First-principles data

Compound & Space group & Theory & Electron-phonon resistivity at room temperature along the direction of highest conductivity [uOhm cm] & Electrical resistivity anisotropy ratio (max/min) & Phonon-limited electrical resistivity at 77 K from the Ziman formula [uOhm cm] & Relative temperature coefficient of the electron-phonon resistivity, d(ln ρ)/dT, at room temperature [% per K] & Electron momentum relaxation time at room temperature (Drude model) [fs] & PBEsol plasma energy [eV] \\
\hline
ZnY$_{2}$Si$_{3}$ & P$\bar{6}$m2 & DFT-PBEsol & 12.72 & 2.28 & 1.98 & 0.39 & 26.8 & 3.42 \\